DFT results

Task: estimate the learned potential, on a structure that it relaxed and DFT didn't result for the NiCoGeAs (101) surface (Pmn21, orthorhombic).
Answer: adsorption energy of COOH by a learned potential, on a structure that it relaxed and DFT didn't -0.46 eV, adsorption energy of HCOO by a learned potential, on a structure that it relaxed and DFT didn't -1.21 eV and adsorption energy of COOH less that of HCOO by a learned potential, on a structure that it relaxed and DFT didn't 0.75 eV